DFT results

| compound | symmetry | system | functional | remark | result |
|---|---|---|---|---|---|
| AuK5P2 | No. 194 | rubidium atom occupying a potassium lattice site (next to 7 K and 4 P), 1 out of 30 | WC | doubtful: it includes the strain energy of another functional's geometry | substitution energy 0.03 eV |
| Sc6SiS5 | C2/m | (010) surface, 16.5 Å film | DFT-PBEsol | - | surface energy 1.15 J/m² |
| NiPt2Ta(1 0 0) surface | Pmmn, No. 59 | 8.8 Å thick | hybrid DFT (HSE06) | - | density of states within about 0.2 eV of the Fermi level 0.447 states/eV per atom |
| BiPt2Se3 | R-3m, No. 166 | - | DFT (LDA) | - | density of states within about 0.4 eV of the Fermi level 0.448 states/eV per atom |
| W3Mo2S7Se3 | Cm | sheet, 1 layer | r2SCAN+D3(BJ) | - | mean electron mass 0.40 electron masses |
| TiCo6Al5 | Cmmm | (010) surface, 6.0 Å film | DFT (r2SCAN) | - | surface energy 2.32 J/m² |
| YBaB12 | Fm-3m, No. 225 | point defect K_Ba, 1-in-4 replacement | DFT-PBEsol | - | substitution energy 1.89 eV |
| RuLa3 | Pnma, No. 62 | - | DFT (r2SCAN) | - | lattice constant a 7.251 Å; lattice constant b 10.04 Å; lattice constant c 6.843 Å |